DFT results

- HfTi5N6 in P-6m2, #187: r2SCAN+SOC mean density of states in a window of roughly ±0.4 eV centred on EF 0.357 states/eV per atom
- orthorhombic SiS2, +1.8% shear strain between [100] and [010]: r2SCAN+D3(BJ) elastic strain energy 0.276 meV/atom, shear stress τ 0.202 GPa
- GeSb2Te4 in R3m, #160, -1% biaxial strain in the (0001) plane: r2SCAN+rVV10 elastic strain energy 1.669 meV/atom, average in-plane stress (tensile positive) -0.856 GPa
- RuRh2Pd in P4/mmm, #123: DFT-PBEsol θD from elastic constants 478.7 K
- TiWMo2Si8 in P4/mmm, #123: DFT-r2SCAN calculated Eg 0.00 eV
- V4CrFe in P4/mmm, #123: BEEF-vdW (remark: without LO-TO splitting) highest phonon wavenumber at q = 0 (without LO–TO splitting) 335 cm^-1
- AuPS2 in Pm, #6, +2% biaxial strain in the (100) plane: HSE06+D3 a 5.416 Å, b-axis lattice constant 3.279 Å, unit cell dimension c 5.651 Å, calculated density 5.149 g/cc, mean nearest-neighbor separation 2.113 Å, shortest P–neighbor distance in the first coordination shell 1.997 Å
- La2SnN in R-3m: SevenNet-l3i5 (machine-learned potential) stiffness matrix element C44 40.00 GPa, VRH Poisson's ratio 0.338, vL (polycrystal) 4.109 km/s, speed of sound (shear waves, polycrystal) 2.035 km/s, θD from elastic constants 233.7 K
- δ-AuSn in P6_3/mmc, #194, -1% uniaxial strain along [0001]: DFT-PBEsol (remark: without LO-TO splitting) highest phonon wavenumber at q = 0 (without LO–TO splitting) 173 cm^-1
- Be2CdHgS4 in I-4, #82: DFT-PBEsol calculated smallest valence-to-conduction band gap at the same k-point 1.862 eV
- Zr4PtZn in Cmmm, #65: BLYP calculated Eg 0.00 eV
- In3GaAlAs5 in R3m, #160: DFT-PBEsol lowest zone-centre optic mode frequency (negative when imaginary) 33.07 cm^-1, average κL at 300 K 13.26 W m-1 K-1, κL perpendicular to c at 300 K 15.16 W m-1 K-1, mean κ_lat of the monoisotopic crystal at T = 300 K 13.30 W m-1 K-1
- IrAsTe in Pca2_1, #29: BEEF-vdW ΔEf -0.37 eV per atom
- ZrMoS4 in Pmmn, #59: DFT-HSE06 (remark: doubtful) calculated Eg 0.26 eV
- LiTa3O8 in C2/c, #15: DFT-PBEsol total (electronic + ionic) dielectric constant 28.0
- SrMgBiH in P4/nmm, #129: DFT-HSE06 stiffness matrix element C13 21.85 GPa, stiffness matrix element C33 42.36 GPa, stiffness matrix element C44 27.83 GPa, VRH Poisson's ratio 0.216, vL (polycrystal) 3.480 km/s, speed of sound (shear waves, polycrystal) 2.094 km/s
- MgCd3O4 in P-43m, #215, -1.5% uniaxial strain along [110]: DFT-HSE06 lowest zone-centre optic mode frequency (negative when imaginary) 85.15 cm^-1
- Sc6BiSb2S3 in C2/m, #12: PET-MAD-S 1.6 (machine-learned potential) volume per atom 21.4 Å³ per atom
- Fr6H2Br3Cl in Cm, #8: PET-MAD-S 1.6+D3(BJ) (machine-learned potential) ΔEf -1.41 eV per atom
- Zr2VC3 in Immm, #71, on the lattice of Zr2TiC3: HISS mean density of states in a window of roughly ±0.2 eV centred on EF 0.256 states/eV per atom
- Y4Co4Si3Ge in I4mm: PBEsol+DMFT long-time d-shell moment in the paramagnet (maximum over sites) 0.206 Bohr magnetons, maximum instantaneous local moment of a d shell 1.406 Bohr magnetons, mass enhancement m*/m 1.165
- Ni3Rh in Pm-3m: DFT-r2SCAN net magnetization 0.88 Bohr magnetons per atom
- Cd3Hg2Zn3S8 in P3m1, #156: Stillinger-Weber (force field) (remark: without LO-TO splitting) highest phonon wavenumber at q = 0 (without LO–TO splitting) 445 cm^-1
- Sr2BiBr in R-3m, #166: AFQMC cohesive energy 3.390 eV per atom